Simulation summary

## TmAl intermetallic (space group Cmcm), neutral Al-site vacancy, aluminum-rich environment
r²SCAN+rVV10 results
ΔEf: 2.08 eV

## YAuAl intermetallic (space group Pnma), neutral Al-site vacancy, aluminum-rich environment
DFT (r2SCAN) results
ΔEf: 1.94 eV

## barium copper oxide (Ba2CuO3) (space group Immm), neutral O-site vacancy, oxygen-rich environment
r²SCAN+rVV10 results
ΔEf: 2.47 eV

## Zr4PtCu intermetallic (space group I422), neutral Cu-site vacancy, copper-rich environment
DFT (PBEsol) results
ΔEf: 1.43 eV

## NiGe(BO3)2 (space group R-3), neutral O-site vacancy, oxygen-rich environment
r²SCAN+U results
ΔEf: 6.82 eV

## OsAsSe (space group P2_1/c), neutral Se-site vacancy, selenium-rich environment
DFT (r2SCAN) results
ΔEf: 4.48 eV

## Y2IrAl8 (space group P4/mmm), neutral Y vacancy, Y-rich
DFT (r2SCAN) results
ΔEf: 2.85 eV

## Zn2GeON2 (space group P6_3mc), neutral N-site vacancy, nitrogen-rich environment
DFT (r2SCAN) results
ΔEf: 3.08 eV

## scandium zirconium nitride (Sc4ZrN5) (space group I4/m), neutral N-site vacancy, nitrogen-rich environment
DFT (r2SCAN) results
ΔEf: 4.37 eV

## iseite (Mn2Mo3O8), neutral Mo-site vacancy, molybdenum-rich environment
DFT (r2SCAN) results
ΔEf: 3.53 eV

## copper gallium aluminum selenide (Cu2GaAlSe4) (space group I-4), neutral Cu-site vacancy, copper-rich environment
DFT (r2SCAN) results
ΔEf: 0.23 eV

## copper ruthenium oxide (CuRuO4) (space group I4_1md), neutral O-site vacancy, oxygen-rich environment
DFT (r2SCAN) results
ΔEf: 1.03 eV

## scandium aluminum oxide (Sc3Al5O12) (space group Ia-3d), neutral O-site vacancy, oxygen-rich environment
DFT (r2SCAN) results
ΔEf: 6.59 eV

## Mg5Au2Cd4 intermetallic (space group Pbam), neutral Mg-site vacancy, magnesium-rich environment
DFT (r2SCAN) results
ΔEf: 0.78 eV

## pyrite-type RhTe2, neutral Te-site vacancy, tellurium-rich environment
r²SCAN+rVV10 results
ΔEf: 1.83 eV

## antiperovskite Ca3TlN, neutral N-site vacancy, nitrogen-rich environment
DFT (r2SCAN) results
ΔEf: 1.64 eV